Computed values

| compound | space group | method | result | measured |
|---|---|---|---|---|
| Ca3Cu2Zn2P4 | P-3m1 | r2SCAN+rVV10 | net spin moment 0.00 Bohr magnetons per atom | - |
| lithium zinc iridium oxide Li4ZnIrO6 | C2/m | DFT-r2SCAN | net spin moment 0.00 Bohr magnetons per atom | - |
| TlAlF4 | I4/mcm | DFT-r2SCAN | density 6.19 g/cm³; E_compound − E_competing phases -20 meV/atom; atomization energy per atom 4.79 eV atom⁻¹ | TlAlF4 (tetragonal, P4/mmm): density = 6.09 g/cm³ |
| zinc gallium hafnium nitride ZnGaHfN3 | R3m | DFT-r2SCAN | heat of formation -0.99 eV atom⁻¹ | - |